Simulation summary

r²SCAN predicts that orthorhombic Ta3NbRu2 intermetallic in Cmmm has a net moment of 0.00 μB/atom.
r²SCAN gives Eu3Ag2 in P4/mbm a net moment of 4.49 μB/atom.
r2SCANh gives tetragonal Sr16Rh8Ta7NbO48 in I4/m a net moment of 0.00 μB/atom.
r²SCAN predicts that monoclinic potassium copper palladium selenide KCuPdSe5 in P2_1/m has a net moment of 0.00 μB/atom.
r²SCAN gives tetragonal MgV2Ga4 intermetallic in I4/mmm a net moment of 0.00 μB/atom.
r²SCAN gives MgWRu2 in Fm-3m a net moment of 0.00 μB/atom.
r2SCANh predicts that rhombohedral rubidium neodymium sulfide RbNdS2 in R-3m (remark: 4f moments left out) has a net moment of 0.00 μB/atom.
r²SCAN gives orthorhombic TaNb2Pd intermetallic in Cmmm a net moment of 0.00 μB/atom.
r2SCANh gives triclinic ZrTi7Nb8Sb8O48 in P1 a net moment of 0.00 μB/atom.
r²SCAN gives NbSb3O7 in C2221 a net moment of 0.00 μB/atom.
r²SCAN gives rhombohedral Ti5Re4Zn intermetallic in R-3m a net moment of 0.00 μB/atom.
r²SCAN predicts that rock-salt zirconium monosulfide has a net moment of 0.00 μB/atom.
r²SCAN predicts that tetragonal calcium vanadium platinum phosphide Ca2VPt7P3 in I-4m2 (remark: the magnetic order is undecided) has a net moment of 0.00 μB/atom.
r²SCAN gives Ga2Si3O8 in P-1 a net moment of 0.00 μB/atom.
r2SCAN+rVV10 predicts that rhombohedral Cu3VTe3Se in R3m has a net moment of 0.00 μB/atom.
r2SCAN+rVV10 predicts that orthorhombic LaTe2 (lanthanum ditelluride) in Pma2 has a net moment of 0.00 μB/atom.
r²SCAN gives hexagonal cesium thallium oxide CsTlO2 in P6_3/mmc a net moment of 0.00 μB/atom.
r²SCAN gives orthorhombic La3Al2Sn2 intermetallic in Immm a net moment of 0.00 μB/atom.
r²SCAN predicts that hexagonal Ti2CBi in P6_3/mmc has a net moment of 0.00 μB/atom.
r²SCAN gives orthorhombic scandium bismuth telluride Sc4Bi3Te in Cmmm a net moment of 0.00 μB/atom.
r²SCAN gives orthorhombic barium niobium oxide Ba3Nb16O23 in Cmmm a net moment of 0.00 μB/atom.
r²SCAN gives CuAg in P4/mmm a net moment of 0.00 μB/atom.
r²SCAN predicts that cubic terbium gallium sulfide Tb4GaS3 in Pm-3m (remark: 4f moments left out) has a net moment of 0.00 μB/atom.
r2SCAN+rVV10 predicts that cubic gadolinium manganese vanadium oxide GdMn3V4O12 in Im-3 (remark: the magnetic order is undecided) has a net moment of 0.65 μB/atom.